DFT results

WSeTe, atomically thin sheet, biaxially strained in plane by +1.2% by LDA → computed band gap 1.40 eV
SrMg₂Bi₂ [P3̄m1], keeping the CaMg₂Bi₂ lattice by r2SCAN+D3(BJ) → computed band gap 0.99 eV
anatase-type SnO₂ [I4₁/amd], keeping the ZrO₂ lattice by PBE → lowest ω_opt(Γ) (< 0 if imaginary) 138.8 cm^-1
BaPbSn₂O₆ [Pmm2], at a pressure of 4 GPa by PBE → unit-cell edge length a 4.134 Å, unit cell dimension b 8.246 Å, c-axis length 4.134 Å, density 7.989 g/cc, ⟨d_NN⟩ 2.190 Å, shortest Sn–X distance (X in the first shell) 2.040 Å
WS₂, atomically thin sheet by HSE06@PBE → ionization potential (IP) 5.90 eV
NbSnS2 [P63/mmc], at 4.5 GPa by r2SCAN → unit-cell edge length a 3.281 Å, c-axis length 17.16 Å, density 5.726 g/cc, ⟨d_NN⟩ 2.523 Å, shortest Nb–X distance (X in the first shell) 2.454 Å, maximum first-shell bond length around niobium 2.454 Å; vs lab value: NbSnS2 (P63/mmc) at ambient pressure: density 5.51 g/cm³ (X-ray density, X-ray powder diffraction); NbSnS2 (hexagonal, Sn-intercalated NbS2, P63/mmc) at ambient pressure: a = 3.324, c = 17.37 Å
HfCr₂CN₂ [P3̄m1], at a pressure of 2 GPa by PBEsol (remark: doubtful) → electronic density of states near the Fermi level (within about 0.4 eV) 0.608 states/eV per atom
GeSi5N8 [Pm], -1.5% biaxial strain in the (001) plane by GFN1-xTB (tight binding) → orientationally averaged effective hole mass (harmonic average) 1.893 m₀, E_strained − E_unstrained 5.307 meV/atom, average of the two in-plane principal stresses (tension taken as positive) -4.957 GPa